Computed values

[r2SCAN] vanadium sulfide VS (space group P63/mmc, hexagonal): density = 4.40 g/cm³, energy above competing phases = -95 meV/atom, cohesive energy = 5.13 eV/atom; vs measured: density = 4.89 g/cm³ (hexagonal, theoretical density)
[r²SCAN+rVV10] CaGa2Se2S2 (space group R-3m, rhombohedral): volume = 24.3 Å³ per atom
[r2SCAN] lanthanum thorium silicide La3Th3Si4 (space group Amm2, orthorhombic), (122) facet: surface energy = 1.11 J/m²
[r2SCAN] Mn5GeB2 (space group I4/mcm, tetragonal): magnetic moment = 1.33 μB per atom